Simulation summary

the gas-phase dissociation GaBr3(NCMe) → GaBr3 + MeCN (NCMe: acetonitrile) was studied in B2GP-PLYP-D3(BJ)//ωB97X-D3(BJ) (remark: not checked against measurements), where its dissociation energy at 0 K equals 0.88 eV.